Computed values

[r²SCAN] cubic Ti₈C₇ in No. 225, dilute Cu impurity: Cu solution enthalpy = 2.51 eV, ΔH_sol(Cu) at saturation = 2.51 eV, volume change per Cu solute atom = 10.6 Å^3, enthalpy of solution at saturation relative to that from the pure element = 0.00 eV